PW91 predicts that a sheet of AlGa5Se5S (remark: doubtful) has an EA of 3.6 eV.